compound; space group; method; absorption cross section per particle volume (C_abs/V) for a small sphere immersed in water, 400 to 700 nm [μm²/μm³]; absorption cross section per particle volume (C_abs/V) for a small sphere immersed in water, 700 to 1350 nm [μm²/μm³]
HfAu₉; C2/m, #12; r²SCAN; 17; 4.1